## ilmenite FeTiO₃
DFT-r2SCAN results
mass per unit volume: 4.893 g/cm³
mean nearest-neighbor separation: 1.935 angstrom
unit-cell parameter a: 5.088 angstrom
unit cell dimension c: 13.78 angstrom
mean nearest-neighbour (NN) distance of iron for a coordination number of 6: 2.094 angstrom
experimental value: density = 4.7 g/cm³ (ilmenite, specific gravity), a = 5.083, c = 14.04 Å (ilmenite)